DFT-r2SCAN gives TiWPtAl3 intermetallic in Amm2 (ε_[010] = -3%, uniaxial) a N(E) within ~0.2 eV of E_F of 0.277 states/eV per atom, an elastic strain energy of 6.224 meV/atom and an axial stress under uniaxial loading (tensile positive) of -4.426 GPa. DFT-PBEsol predicts that ordered TaW0.5Mo0.5C2 in Pmm2 has a N(E) within ~0.2 eV of E_F of 0.536 states/eV per atom, a polycrystalline shear modulus in the Voigt-Reuss-Hill approximation of 197.6 GPa, a polycrystalline Young's modulus (Hill) of 498.0 GPa, a Voigt-Reuss-Hill Poisson ratio ν_VRH of 0.260, a longitudinal wave velocity of the polycrystalline aggregate of 6.764 km s⁻¹ and an aggregate shear-wave velocity V_S of 3.852 km s⁻¹. WC gives In2SbSe in P4/mmm (at the lattice parameters of In2SbTe) a N(E) within ~0.2 eV of E_F of 0.399 states/eV per atom and an average Fermi velocity of 8.592 10⁵ m/s. MS0 gives ordered Sn0.3Si0.7 in I-4m2 (at 0.5 GPa) a N(E) within ~0.2 eV of E_F of 0.085 states/eV per atom. vdW-DF3-opt2 predicts that LaIr2GeSi in I4mm has a N(E) within ~0.2 eV of E_F of 0.399 states/eV per atom. DFT-PBEsol predicts that SrAu2Si2 (strontium gold silicide) in I4/mmm (at the lattice parameters of SrCu2Si2) has a N(E) within ~0.2 eV of E_F of 0.251 states/eV per atom, an isotropically averaged Drude plasma energy of 5.803 eV, a Drude plasma frequency for light polarized in the basal plane of 5.555 eV, an unscreened plasma frequency along c of 6.270 eV, a direction-averaged ρλ of 14.00 10⁻¹⁶ Ω m² and an in-plane ρλ product of 15.62 10⁻¹⁶ Ω m². MS1 predicts that TiRu2 intermetallic in Fd-3m has a N(E) within ~0.2 eV of E_F of 1.159 states/eV per atom. WC gives V4CrFe intermetallic in P4/mmm ((001) biaxial strain, ε = -1%) a N(E) within ~0.2 eV of E_F of 0.672 states/eV per atom. DFT-HSE06 predicts that In4NAs2P in R3m has a N(E) within ~0.2 eV of E_F of 0.054 states/eV per atom. TM predicts that Mg2Sn intermetallic in P6_3/mmc (at the lattice parameters of Mg2Ga) (remark: doubtful) has a N(E) within ~0.2 eV of E_F of 0.364 states/eV per atom. DFT-r2SCAN gives CaOs2As2 (calcium osmium arsenide) in I4/mmm a N(E) within ~0.2 eV of E_F of 0.290 states/eV per atom, an isotropically averaged Drude plasma energy of 3.599 eV, a Drude plasma frequency for light polarized in the basal plane of 3.161 eV, an unscreened plasma frequency along c of 4.345 eV, a direction-averaged ρλ of 21.83 10⁻¹⁶ Ω m² and an in-plane ρλ product of 28.42 10⁻¹⁶ Ω m². DFT-r2SCAN gives AuAgZnIn intermetallic in F-43m a N(E) within ~0.2 eV of E_F of 0.195 states/eV per atom and an average Fermi velocity of 15.02 10⁵ m/s. DFT-r2SCAN gives ZrAuIn2 intermetallic in P4/mmm a N(E) within ~0.2 eV of E_F of 0.394 states/eV per atom and an average Fermi velocity of 6.087 10⁵ m/s. DFT-HSE06 predicts that InNi2Ga in P4/mmm has a N(E) within ~0.2 eV of E_F of 0.298 states/eV per atom, an average Fermi velocity of 8.793 10⁵ m/s, a polycrystalline shear modulus in the Voigt-Reuss-Hill approximation of 54.81 GPa, a polycrystalline Young's modulus (Hill) of 146.1 GPa, an elastic stiffness constant C11 of 196.1 GPa and an elastic stiffness constant C12 of 127.3 GPa. r2SCAN+rVV10 predicts that TaWRu4Pt2 in I4/mmm has a N(E) within ~0.2 eV of E_F of 0.508 states/eV per atom. DFT-HSE06 predicts that La2RhGa in Amm2 has a N(E) within ~0.2 eV of E_F of 0.561 states/eV per atom and an average Fermi velocity of 3.898 10⁵ m/s.